Compound & Functional & net spin moment [μB/atom] \\
\hline
calcite-type FeBO3 & DFT-r2SCAN & 0.0 \\